DFT results

transition-state theory on HSE06-D3(BJ)//r2SCAN+rVV10 gives RuO4 adsorbed on a full inhibitor layer of butylphosphonic acid (bound by BuPO3H2 + OH* → PC4H10O3* + H2O; 3.4 per nm²) on non-crystalline SiO2 with 4.1 surface OH groups per square nanometer (cell footprint 1.45 nm², gas pressure set to 10 Pa) (remark: not checked against measurements; one patch of a glass that a learned potential made; the slab has a lower form; with estimated vibrations) a log10 of the equilibrium fractional coverage by the intact molecule, ignoring reactions (250 °C) of -6.6.